First-principles data

| Formula | Space group | System | Theory | Remark | Result |
|---|---|---|---|---|---|
| In7GaP5As3 | P3m1 | neutral P vacancy (site 2 of 5), 48-atom cell | PBEsol | doubtful | M_tot per cell 0.102 μB; maximum site-projected spin moment 0.008 μB |
| Rb2LaBiSe4 | P2/m | neutral Rb-on-La antisite, 32-atom cell | LDA | doubtful | M_tot per cell 0.471 μB; maximum site-projected spin moment 0.018 μB |
| tetragonal MoPd6Al | P4/mmm | tin substituting for aluminum (Sn_Al), site fraction 1/4 | HSE12s | doubtful | M_tot per cell 7.41 μB |
| Cs3RbCu2P2 | Pm | neutral Rb vacancy, 32-atom cell | r2SCAN+D4 | doubtful: the moment doesn't fit the electron count, so bands are partly filled on this k-mesh | M_tot per cell 0.841 μB; maximum site-projected spin moment 0.047 μB |
| Ba2LaNbO6 | C2/m | Sn substituting for Nb, 16.7% Sn | r2SCAN+D3(BJ) | - | M_tot per cell 1 μB; maximum site-projected spin moment 0.082 μB |
| monoclinic HfS3 | P21/m | iridium substituting for hafnium (Ir_Hf), x_Ir = 12.5% | rVV10 | - | M_tot per cell 1 μB; maximum site-projected spin moment 0.273 μB |
| double perovskite Sr2NiWO6 | I4/m | zinc substituting for nickel (Zn_Ni), site fraction 1/4 | optB88-vdW | - | M_tot per cell 6 μB; maximum site-projected spin moment 1.591 μB |
| double perovskite Sr2AlNbO6 | - | rhenium substituting for niobium (Re_Nb), site fraction 1/4 | MS-PBEl | - | M_tot per cell 2.001 μB; maximum site-projected spin moment 1.504 μB |
| zinc-blende GaAs | F-43m | iridium substituting for gallium (Ir_Ga), site fraction 1/16 | r2SCAN+rVV10 | - | M_tot per cell 2 μB; maximum site-projected spin moment 0.847 μB |
| Pd3V2S8 | - | phosphorus substituting for sulfur (P_S) (3-fold site) in a sheet, x_P = 3.12% | PBEsol | doubtful: the cells may differ in a second way, such as a distortion that only some of them made, so their differences needn't come from the stated change | M_tot per cell 1 μB |
| trigonal KGeVCl6 | P312 | neutral potassium self-interstitial (K_i), 27-atom simulation cell | WC | - | M_tot per cell 7 μB; maximum site-projected spin moment 2.086 μB |
| monoclinic NaCuMnSe2 | Cm | neutral vacant manganese site (Va_Mn), 30-atom simulation cell | r²SCAN | doubtful: the moment doesn't fit the electron count, so bands are partly filled on this k-mesh | M_tot per cell 4.574 μB; maximum site-projected spin moment 4.150 μB |
| triclinic In3Ga5Se4S4 | P1 | phosphorus substituting for sulfur (P_S) (site 2 of 4), site fraction 1/8 | PBE0 | doubtful | M_tot per cell 0.500 μB; maximum site-projected spin moment 0.166 μB |
| hexagonal Rb2K4SbBi | P-6m2 | strontium substituting for rubidium (Sr_Rb) (next to 3 Bi and 6 K), x_Sr = 12.5% | r²SCAN | doubtful: the moment doesn't fit the electron count, so bands are partly filled on this k-mesh | M_tot per cell 0.750 μB; maximum site-projected spin moment 0.047 μB |
| Ni2V2O7 | C2/m | N substituting for O (2-fold site), 1 in 21 | PBEsol | - | M_tot per cell 11 μB; maximum site-projected spin moment 1.472 μB |
| Ti2Pt2Se5Te3 | P3m1 | neutral Se vacancy (site 4 of 5), 36-atom cell | HSE06+D3(BJ) | - | M_tot per cell 0.469 μB; maximum site-projected spin moment 0.206 μB |